First-principles data

Compound	Space group	Theory	Reflectance at 450 nm [%]	Reflectance at 550 nm [%]	Reflectance at 633 nm [%]	Reflectance at 650 nm [%]
Sc6SnAs2Se3	C2/m, #12	r²SCAN	34	35	38	38
LaMgAu2Ga	I-4m2	r²SCAN	47	54	62	62
Sc3Ni2CuAl3 intermetallic	P-62m, #189	r²SCAN	55	58	56	55
CaIn2N2	R-3m	r²SCAN	28	36	39	40
Ca2Pt2Cu intermetallic	C2/c, #15	r²SCAN	45	44	46	46
AlB2-type TaB2	-	r²SCAN	69	68	71	72
Ca2PdCu3Ge4	P-4m2	r²SCAN	34	65	73	74
copper scandium selenide CuSc5Se4	I4/m, #87	r²SCAN	30	36	42	43
rubidium palladium phosphide Rb2Pd3P2	C2, #5	r2SCAN+rVV10	29	28	41	41
LaIrAl3 intermetallic	I4mm, #107	r²SCAN	47	56	57	57
Mg5Pd4Sn intermetallic	P4/mmm, #123	r²SCAN	66	73	78	78
rhodium palladium germanide RhPdGe2	Pmn21, #31	r²SCAN	51	52	51	50
hafnium nickel boride HfNi2B4	Immm, #71	r²SCAN	42	49	54	55
calcium yttrium sulfide CaYS2	P63/mmc, #194	r²SCAN	7	17	28	29
Mg3Ru3Ga2B	P-62m	r²SCAN	44	49	52	53
Y4AgAl12 intermetallic	Im-3m, #229	r²SCAN	64	58	60	60
YTe2S	Cmcm	r2SCAN+rVV10	47	54	69	70
Mg3RhGa intermetallic	Cmcm, #63	r²SCAN	56	55	60	60
Ti5Zn2Ga intermetallic	I4/mmm, #139	r²SCAN	50	54	56	56
La3Pt2Sn7 intermetallic	Cmmm, #65	r²SCAN	55	56	58	59
MgAg2	I4/mmm	r²SCAN	55	91	91	91
Sr2MgPt4As3	P-4m2	r²SCAN	37	49	47	48
Y3Mg2Ir2PtZn	Amm2, #38	r²SCAN	56	53	61	63
cesium calcium indium antimonide Cs2CaInSb2	Ibam, #72	r2SCAN+rVV10	35	31	33	32